Calculated properties

HSE06 hybrid DFT gives a near-interface V_C at SiO2/4H-SiC(11-20) (4-fold Si-coordinated site in 4H-SiC, 5.3 Å away from interface 1) (remark: one site in one model; this method missed its lab check) an optical charge-transition level from charge +1 to 0, relative to the 4H-SiC VBM of 2.30 eV, a relaxation energy after the vertical transition from charge +1 to 0 of 0.71 eV, an optical charge-transition level from charge 0 to +1, relative to the 4H-SiC VBM of 0.85 eV, a relaxation energy after the vertical transition from charge 0 to +1 of 0.74 eV and a mass-weighted atomic displacement on charge capture or emission, ΔQ (+1/0) of 2.4 amu^½ Å.
DD-PBE0 on HSE06 geometries gives Hf on Al's site next to O on N's site in wurtzite AlN (P63mc) (charge -1, spin 1/2, about Cs symmetry, nucleus: O with 3 Al at 1.78 to 1.94 Å and 1 Hf at 2.08 Å, part of the defect, 2.08 Å from the atom with the most spin) an isotropic part of the ¹⁷O hyperfine tensor of 3.76 MHz, an electron–nuclear dipolar coupling constant T for ¹⁷O (A∥ = A_iso + 2T) of -3.43 MHz, an electric quadrupole interaction constant eQV_zz/h of O-17 of 2.63 MHz and a N↑ − N↓ in the atom's Voronoi cell of 0.021 electrons.
HSE06 hybrid DFT gives Sc on the Mg site neighboring Li on the Mg site in MgO (magnesium oxide) (charge +1, spin 1/2, about Cs symmetry, nucleus: O with 6 Mg at 2.08 to 2.14 Å, 2.93 Å from the atom with the most spin, mean of 2 alike) (remark: HSE06, which gave the structure, may spread the hole too far) a ¹⁷O A-tensor eigenvalue of smallest magnitude of 4.94 MHz, an intermediate-magnitude principal value of the ¹⁷O hyperfine tensor of 4.98 MHz, a ¹⁷O HFC principal value A_ii (greatest in magnitude) of -17.3 MHz and a core contribution to the ¹⁷O Fermi contact term of 6.13 MHz.
HSE06 hybrid DFT predicts that a N-site vacancy neighboring Ge on the Ga site in GaN (gallium nitride) (total magnetic moment 0 μB for q = +2 and 1 μB for q = +1, metastable configuration at q = +1) (remark: the pair isn't bound at some charges; from an extrapolated curve; such barriers missed their lab check, and real ones can be far lower) has a classical barrier for electron capture at charge state +2 (configuration-coordinate diagram) of 0.01 eV.
DFT (PBEsol) gives the band of the O-H stretch of OH bonded to Si (one mode per cell) at the reacting site after the step O-MoOCl3* + H2S → O-MoOCl2(SH)* + HCl (earlier: MoOCl4 binds at O-H and loses Cl as HCl) on (101) surface of α-cristobalite SiO2 with 4.9 Q³ silanols/nm² (1.6 nm² surface cell) (remark: such values missed their lab check in r2SCAN+rVV10; the product may have lower forms) a harmonic frequency ω of 3712 cm^-1.
r2SCAN ΔSCF on r2SCAN+rVV10 geometries predicts that a W atom (bonded to 6 F, and to Co of the surface) of intact adsorbed WF6 on pristine cobalt (0001) substrate (adsorbed at a surface density of 1.19 × 10¹⁴ per cm²) (remark: its lab check passed, but had no case like this; partly dissociated, with a bond stretched by over 18%; its calibration, in a metal, may not carry over; about the mean of a spin-split line; less sure for a transition metal in a compound) has a W 4f7/2 binding energy (referenced to the Fermi level, calibrated to one measured line) of 33.80 eV.
PBEsol on HSE06 geometries predicts that Zr on the Al site neighboring Si on the Al site in α-aluminum oxide (R-3c) (charge +1, spin 1/2, about C1 symmetry, nucleus: Al with 6 O at 1.83 to 2.03 Å, 3.53 Å from the atom with the most spin) (remark: this charge is never the stable one) has a ²⁷Al quadrupolar coupling constant of -6.95 MHz and a N↑ − N↓ in the atom's Voronoi cell of 0.006 electrons.
PBE0-D3(BJ)//ωB97X-D3(BJ) predicts that the product complex of the gas-phase ligand exchange Nb(CH3O)5 + Zn(C2H5)2 → Nb(C2H5)(CH3O)4 + Zn(C2H5)(CH3O) (singlet) (remark: not checked against measurements) has a ΔH_298 with respect to the isolated reactants of -59.5 kJ mol⁻¹.
r2SCAN meta-GGA predicts that Ti on the Zr site neighboring C on the O site in monoclinic zirconium dioxide (charge +4, at a 3-fold site of O, C1 symmetry, local vibrational mode: the 2nd highest of 2, mainly a stretch of O-C) (remark: its lab check passed, but had no case like this; the structure may be metastable in r2SCAN) has a harmonic frequency ω of 1299 cm^-1, an ω_harm (¹²C → ¹³C at the defect's C) of 1266 cm^-1 and a harmonic vibrational frequency with ¹⁸O substituted for ¹⁶O at an O site 1.30 Å from the defect C atom of 1274 cm^-1.
r2SCAN with half a core hole gives an O atom (neighbours Ga at 1.83 Å (which has 4 O), Ga at 1.89 Å (4 O), In at 2.20 Å (5 O)) in a-InGaZnO (In:Ga:Zn = 1:4:1) (undefected host, quenched structure no. 3, broadening width 1 eV, energies corrected to reproduce the experimental peak in ZnO) (remark: not checked against measurements; a learned potential made the glass) an O K-edge absorption cross section at the 1st of 5 peaks of 1.10 Mb, an O K-edge XAS intensity at the top of peak 2 of 5 (as a cross section) of 1.21 Mb, a σ_peak (O K-edge XAS, peak 3 of 5) of 0.99 Mb, an O K-edge XAS peak cross-section (peak 4 of 5) of 0.35 Mb and an O K-edge XAS peak cross-section (peak 5 of 5) of 0.44 Mb.
HSE06 hybrid DFT predicts that Ca on Al's site in Al8SbAs7 (F-43m) (an ordered alloy, on the 16e site with 4 As neighbours at a mean 2.48 Å, with the pure elements as reservoirs) (remark: not checked against measurements) has a formation energy with the Fermi level at midgap of 0.31 eV, an equilibrium charge state for a mid-gap Fermi level of -1 e, a formation energy at the VBM for charge state 0 of 1.02 eV and a formation energy at the VBM for charge state -1 of 1.14 eV.
HSE06 hybrid DFT gives La on Hf's site next to Ta on Hf's site in monoclinic HfO2 (P21/c) (charge -1, spin 1/2, about C1 symmetry, nucleus: O with 3 Hf at 2.07 to 2.34 Å, 1 Ta at 2.25 Å and 1 O at 2.38 Å, 2.25 Å from the atom with the most spin) an isotropic part of the ¹⁷O hyperfine tensor of 0.18 MHz, an electron–nuclear dipolar coupling constant T for ¹⁷O (A∥ = A_iso + 2T) of -3.52 MHz, a N↑ − N↓ in the atom's Voronoi cell of 0.036 electrons and a p-projected spin magnetization within the atom's PAW sphere of 0.006 electrons.